Si diffusion step along Si(0)-Si(II)-O at the Si(111)-SiO₂ boundary strained by +5.0% (structure A, entry 74, 2.41 Å Si-Si bond, 150° Si-O-Si angle) by PET-MAD (a learned potential) → formation energy (reference: atom in c-Si) 2.19 eV, activation energy for migration 1.22 eV
S in a void of the film (site 1, with 1 Ti, 3 Ge and 3 Si as neighbours) at a contact of amorphous Ti0.50(Si,Ge)0.50 on Si0.5Ge0.5, wide sample 3 by r²SCAN → extra volume due to the impurity atom 10.2 Å3, E_res after dopant removal 0.63 eV, magnitude of the residual volume change ΔV_res after dopant removal 2.7 Å3
a (10-13) grain boundary in Ru with O in hole 1 and S for its roomy atom by PET-MAD (a learned potential) → segregation energy per defect -0.958 eV, γGB -0.755 J/m2, excess free volume 0.966 angstrom
a Σ5(310) grain boundary in Cu by LDA (CP2K, on a learned potential's structure, transmission mesh ang: 180) → specific grain boundary resistance 0.1488 fΩ m²
silicon contacted by amorphous Ti₀.₆₂Si₀.₃₈ (sample 2) with Sb in place of Si at site 2 of plane 3 (4 neighboring Si atoms) by r²SCAN → extra volume due to the impurity atom 3.10 Å3, E_res after dopant removal 0.00086 eV, magnitude of the residual volume change ΔV_res after dopant removal 0.27 Å3
O hopping along O-Si⁴⁺-O at a Si(111)/SiO2 interface, model E (around 21: Si-O-Si 139° and 124°) at -1.5% strain with charge +1 by PET-MAD (a learned potential) → reaction energy of the hop -0.272 eV, activation energy for migration 0.377 eV
Ru (101̄2) grain boundary (structure 2) with S at interstitial site 1 by PET-MAD (a learned potential) → segregation energy per defect -2.43 eV, γGB 0.41 J/m2, excess free volume 0.270 angstrom
Tl hopping along Si³⁺-Si³⁺-O in amorphous SiO2 with an oxygen vacancy (entry 2: Si-Si 2.32 Å, Si-O-Si 117°) at +0.2% strain by PET-MAD (a learned potential) → reaction energy of the hop -2.18 eV, activation energy for migration 0.492 eV
oxygen on a monolayer of Al on Ag(111) by HSE06 (our DFT code) → O adsorption energy at 1/4 ML coverage -4.04 eV, differential O adsorption energy from 1/4 to 1/2 ML -4.85 eV
a Σ11(113) grain boundary in Cu with C in hole 1, in a 2-fold cell by r2SCAN (CP2K, on a learned potential's structure) → specific grain boundary resistance 0.5336 fΩ m²
one cesium atom moving along the Al-O-Si⁴⁺ linkage (one Si⁴⁺ replaced by Al) in the amorphous SiO₂ network (model A, across 1, 119° Si-O-Si angle) by PET-MAD (a learned potential) → formation energy (reference: atom in c-Si) -10.3 eV, reaction energy of the hop -0.136 eV
oxygen left on a one-atom-thick ruthenium overlayer on the (111) face of platinum by an exposure of 1000 L to O₂ at 350 K by PET-MAD (a learned potential) → chemisorption energy of the last oxygen atoms added -2.50 eV, average adsorption energy E_ads per oxygen adatom -3.41 eV